Simulation summary

formula  case  functional  remark  lg(k/s⁻¹) at 400 °C  lg(k/s⁻¹) at 600 °C  lg(k/s⁻¹) at 800 °C  lg(k/s⁻¹) at 1000 °C
otherwise clean Si(001)-2×1  reaction SiH2* → SiH* + H* (decomposition of an adsorbed fragment; the group's H moves to a surface Si atom that is bonded to its site) bridging neighbouring atoms of two dimers in one row (Si and Si), 2.36 nm² cell  transition-state theory on r2SCAN+rVV10  this method missed its lab check on barriers; the reference surface relaxed to a lower form  6.0  7.6  8.7  9.4